Computed values

enargite-type Cu3PSe4 by r2SCAN, of the electrons alone, at long wavelengths => refractive index (RI) 3.542, optical birefringence 0.107
In2AsSeBr in Cmc21 by DFT-HSE06 => theoretical minimum direct band gap 1.78 eV, density 4.57 g/cm3, energy above the convex hull of competing phases 21 meV atom⁻¹
Sr2OsN3 in Imm2 by rev-vdW-DF2 => heat of formation -0.64 eV atom⁻¹
RbNa2Ag3P2 in R-3m by DFT-HSE06 => theoretical minimum direct band gap 1.22 eV
Pd5TlP in P4/mmm by DFT-r2SCAN => magnetic moment 0.00 μB per atom
Li2CaMgCl6 in C2/c by DFT-r2SCAN (remark: without LO-TO splitting) => highest optical phonon frequency at Γ 396 1/cm
Li4SrGe2O7 in Cc by DFT-r2SCAN => piezoelectric d coefficient for hydrostatic loading 1.2 pC/N, maximum shear-mode piezoelectric charge coefficient 21.7 pC/N, highest piezoelectric coupling k² for thickness-shear vibration 11.6 %
TlReO4 in P213, spin-restricted by DFT-r2SCAN => density 6.62 g/cm3, cohesive energy E_c 5.14 eV atom⁻¹ [expt.: TlReO4 (phase not stated): density = 6.89 g/cm³]
PrPd5Zn2 in I4/mmm by DFT-PBEsol (remark: 4f moments left out) => magnetic moment 0.00 μB per atom
Rb2PdSe2 in Immm by an optimally tuned hybrid (PBE-based) => tuned short-range Fock exchange fraction α 30.2 %, Wannier spread Ω of the orbital used for tuning 2.54 Å²
Ba4ZnSn2WO12 in P4/mmm by DFT-r2SCAN => volume per atom 13.9 Å³/atom
TiP in Fm-3m by DFT-PBEsol => electron-phonon-coupling-weighted log-average phonon energy 21.3 meV, London penetration depth λ_L in the clean limit 44 nm, clean-limit coherence length 98 nm, superconducting gap variation over the Fermi surface 82 %, electron–phonon coupling constant times mean square phonon energy 404 meV², thermodynamic critical field H_c at 0 K 59 mT
ordered Cd0.5Zn0.5SiSb2 in I-4 by r2SCAN+rVV10 => volume per atom 28.5 Å³/atom
AuICl4 in C2/m by rev-vdW-DF2 => density 4.24 g/cm3, energy above the convex hull of competing phases 44 meV atom⁻¹
KHoTi2O6 in Pmc21 by DFT-PBEsol => volume per atom 11.4 Å³/atom
palladinite (PdO) by PBEsol, quasi-harmonic to first order => mean linear CTE (300–1000 K, PBEsol) 7.4 ppm/°C, orientationally averaged linear TEC α at T = 300 K (GGA-PBEsol) 5.9 ppm/°C, PBEsol Grüneisen parameter γ at 300 K 1.13 [expt.: linear thermal expansion coefficient = 6.7 10⁻⁶/K (tetragonal, along a, 293 to 1023 K)]